First-principles data

With PBEsol+DMFT, we obtain for MnIr2Al4 in R-3m a largest screened d-shell local moment in the paramagnetic phase of 3.011 μ_B and a largest instantaneous d-electron local moment of 3.247 μ_B. Calculations on RuCo2NiPtAl5 in Amm2 with PBEsol+DMFT yield a largest screened d-shell local moment in the paramagnetic phase of 0.255 μ_B, a largest instantaneous d-electron local moment of 1.347 μ_B and a m*/m_band of 1.337. Calculations on Mn2Au3 in I4/mmm ((001) plane strained biaxially by +3%) with PBEsol+DMFT yield a largest screened d-shell local moment in the paramagnetic phase of 3.869 μ_B and a largest instantaneous d-electron local moment of 3.957 μ_B. Calculations on Co3Pt2Cu2 in C2/m with PBEsol+DMFT yield a largest screened d-shell local moment in the paramagnetic phase of 1.216 μ_B, a largest instantaneous d-electron local moment of 1.745 μ_B and a m*/m_band of 2.941. With PBEsol+DMFT, we obtain for FeCl2F6 in R-3 (at 6 GPa) a largest screened d-shell local moment in the paramagnetic phase of 2.926 μ_B and a largest instantaneous d-electron local moment of 3.133 μ_B. Calculations on Fe4CoNi2 in Fmm2 ((001) plane strained biaxially by +1%) with PBEsol+DMFT yield a largest screened d-shell local moment in the paramagnetic phase of 2.143 μ_B and a largest instantaneous d-electron local moment of 2.526 μ_B. With PBEsol+DMFT, we obtain for CoIr4Fe3 in I4/mmm a largest screened d-shell local moment in the paramagnetic phase of 1.382 μ_B, a largest instantaneous d-electron local moment of 2.193 μ_B and a m*/m_band of 2.039. With PBEsol+DMFT, we obtain for CoNi3 in I4/mmm a largest screened d-shell local moment in the paramagnetic phase of 1.260 μ_B, a largest instantaneous d-electron local moment of 1.741 μ_B and a m*/m_band of 2.587. Calculations on Sr3MoS6 in C2/m with PBEsol+DMFT yield a largest screened d-shell local moment in the paramagnetic phase of 0.070 μ_B and a largest instantaneous d-electron local moment of 1.735 μ_B. With PBEsol+DMFT, we obtain for VCo in Pm-3m (uniaxial strain ε = +3% along [111]) a largest screened d-shell local moment in the paramagnetic phase of 0.752 μ_B, a largest instantaneous d-electron local moment of 1.968 μ_B and a m*/m_band of 2.076. With PBEsol+DMFT, we obtain for HfTa3Nb4 in Cmmm a largest screened d-shell local moment in the paramagnetic phase of 0.167 μ_B, a largest instantaneous d-electron local moment of 1.750 μ_B and a m*/m_band of 1.073. Calculations on Co2AlSn in P4/mmm (P4/mmm ordering, 67% unlike pairs) with PBEsol+DMFT yield a largest screened d-shell local moment in the paramagnetic phase of 0.344 μ_B, a largest instantaneous d-electron local moment of 1.344 μ_B and a m*/m_band of 1.686. Calculations on ZrRuOsAl in F-43m with PBEsol+DMFT yield a largest screened d-shell local moment in the paramagnetic phase of 0.104 μ_B, a largest instantaneous d-electron local moment of 1.452 μ_B and a m*/m_band of 1.064. Calculations on Ba3Ni2O6 in I4/mmm ((100) plane strained biaxially by -2.4%) with PBEsol+DMFT yield a largest screened d-shell local moment in the paramagnetic phase of 0.876 μ_B, a largest instantaneous d-electron local moment of 1.464 μ_B and a m*/m_band of 2.677. Calculations on Fe2PtPd2Ni2 in C2/m with PBEsol+DMFT yield a largest screened d-shell local moment in the paramagnetic phase of 2.718 μ_B and a largest instantaneous d-electron local moment of 2.889 μ_B. Calculations on LuVN2 in P63/mmc with PBEsol+DMFT yield a largest screened d-shell local moment in the paramagnetic phase of 0.047 μ_B and a largest instantaneous d-electron local moment of 1.707 μ_B.